Simulation summary

Sr2PtAu [No. 11] by r2SCAN meta-GGA -> ħω_p 3.89 eV, Fermi velocity v_F (rms) 6.44 ×10⁵ m/s, λ × ρ_0 22.6 ×10⁻¹⁶ Ω m², smallest principal plasma frequency 3.03 eV, ω_p,max 4.57 eV, resistivity–mean free path product along the best axis 17.4 ×10⁻¹⁶ Ω m²